When Ni3ZnAl2 in P4/mmm is calculated with DFT (PBEsol), the enthalpy of formation is -0.54 eV per atom.

We ran HSE12 on an ultrathin sheet of Zr₃S₂Se₃Te and found that its ionization potential (IP) is 5.76 eV.

We ran HISS on HfTi₃C₂N₂ in C2/m and found that its mean density of states in a window of roughly ±0.4 eV centred on E_F is 0.258 states/eV per atom.

We ran r2SCAN+SOC on a neutral Se monovacancy in a sheet of HfSeHBr (36-atom host supercell, chemical potentials taken from the elemental phases) and found that its formation energy is 3.31 eV.

When a KPbP(112̄0) slab in P6₃mc (film 8.3 angstroms in thickness) is calculated with HISS, the theoretical E_g is 1.03 eV.

We ran BLYP on a (100) slab of Mg₂Si (magnesium silicide) in P4/nmm (film 6.2 angstroms in thickness) (remark: doubtful) and found that its mean density of states in a window of roughly ±0.2 eV centred on E_F is 0.662 states/eV per atom.

When neutral O in an interstitial position in Ca₂Pt₇GaP₃ in I4̄m2 (26-atom host supercell, chemical potentials taken from the elemental phases) is calculated with r2SCAN+D3(BJ)-ATM, the formation energy is -1.87 eV.

When a CsAlSe₂(001) slab in C2/c (film 5.5 angstroms in thickness) is calculated with MACE-MPA-0 (machine-learned potential), the surface energy γ is 0.37 J m-2.

When a (101) slab of MnAl (manganese aluminum) in P4/mmm (film 6.4 angstroms in thickness) is calculated with DFT (PBEsol), the mean density of states in a window of roughly ±0.2 eV centred on E_F is 0.767 states/eV per atom, the spin polarisation near the Fermi level is -33.31 % and the highest spin moment of any atom is 2.776 μB.

When a substitutional Ga impurity at the As site in Sc₄AsS₄ in I4/m (1 in every 4 substituted) is calculated with hybrid DFT (HSE06), the substitution energy E_sub is 2.54 eV.

When an orthorhombic nickel germanide(110) slab (film 4.3 angstroms in thickness) is calculated with BEEF-vdW (remark: doubtful: it includes the strain energy of another functional's geometry), the surface energy γ is 1.22 J m-2.

We ran optB88-vdW on a La₂AsSe(110) slab in P4/mmm (film 15.2 angstroms in thickness) (remark: doubtful) and found that its mean density of states in a window of roughly ±0.2 eV centred on E_F is 0.389 states/eV per atom.

When Na₂ZrGe₂O₇ in P1̄ is calculated with DFT (PBEsol), the enthalpy of formation is -2.23 eV per atom.

We ran PET-MAD-S 1.6 (machine-learned potential) on Au₂AgCuIn in R3m and found that its enthalpy of formation is 0.07 eV per atom.

We ran DFT (PBEsol) on a substitutional Re impurity at the Zn site in ZnTe (zinc telluride) in P6₄22 (1 in every 12 substituted) and found that its M_tot per cell is 1 μB and its highest spin moment of any atom is 0.652 μB.

We ran DFT (PBEsol) on a neutral Pb monovacancy in BaPbHf₂O₆ in Amm2 (supercell size: 40 atoms) and found that its theoretical largest spacing between adjacent energy levels near the Fermi level is 4.006 eV and its theoretical energy separation between the highest filled and lowest empty states is 0.000 eV.

When Nb₂MoSi₂ in P4/mbm is calculated with PBEsol+DMFT, the maximum long-time d-shell magnetic moment in the paramagnetic phase is 0.170 μB, the max. d-shell μ_inst is 1.765 μB and the quasiparticle mass renormalisation is 1.127.

When a Sr₂Mg₆Zn₃(101̄0) slab in P6̄2m (film 22.1 angstroms in thickness) is calculated with hybrid DFT (HSE06), the theoretical E_g is 0.00 eV.

We ran DFT (PBEsol) on a MoMnFeAl(110) slab in F4̄3m (film 8.2 angstroms in thickness) and found that its surface energy γ is 2.81 J m-2.

When an InAlPAs(010) slab in Cm (film 10.2 angstroms in thickness) is calculated with hybrid DFT (HSE06), the mean nearest-neighbour (NN) spacing is 2.422 Å, the z_max − z_min of the slab's atomic positions is 8.869 Å and the minimum distance between any two atoms is 2.314 Å.

When a LaRhGa(100) slab in P4/nmm (film 4.3 angstroms in thickness) is calculated with mBEEF, the mean density of states in a window of roughly ±0.2 eV centred on E_F is 0.983 states/eV per atom.

When an ultrathin sheet of 1T-palladium diselenide (N = 2 layers) is calculated with r2SCAN+rVV10, the mean density of states in a window of roughly ±0.2 eV centred on E_F is 0.410 states/eV per atom.

When a substitutional Pb impurity at the Ru site in Ru₂B₃ in P6₃/mmc (1 in every 16 substituted) is calculated with DFT (r2SCAN), the mean density of states in a window of roughly ±0.4 eV centred on E_F is 0.263 states/eV per atom.

We ran DFT (r2SCAN) on a substitutional Zr impurity at the Ru site in RuAl₂ in I4/mmm (1 in every 9 substituted) (remark: doubtful: the moment doesn't fit the electron count, so bands are partly filled on this k-mesh) and found that its M_tot per cell is 2.371 μB and its highest spin moment of any atom is 0.782 μB.